First-principles data

| compound | system | method | remark | result |
|---|---|---|---|---|
| surface reaction cyclo[CH<sub>2</sub>CH<sub>2</sub>CH<sub>2</sub>CH<sub>2</sub>CH<sub>2</sub>CH<sub>2</sub>CH<sub>2</sub>CH](ads) → cyclo[CH<sub>2</sub>CH<sub>2</sub>CH<sub>2</sub>CH<sub>2</sub>CH<sub>2</sub>CH<sub>2</sub>CHCH](ads) + H(ads) on Ru(0001) | - | RPBE//rev-vdW-DF2 | not checked against measurements | reaction energy (each species adsorbed separately) -0.89 eV |
| a-HfO<sub>2</sub> slab with 6.7 surface OH per nm² | reaction Ti(NMe2)4 → Ti(NMe2)3* + NMe2* (Ti(NMe2)4 = tetrakis(dimethylamido)titanium), in-plane cell area 1.19 nm² | optB88-vdW//r2SCAN+rVV10 | not checked against measurements; one patch of a glass that a learned potential made | reaction energy (from the separated reactants to the adsorbed products) -0.74 eV |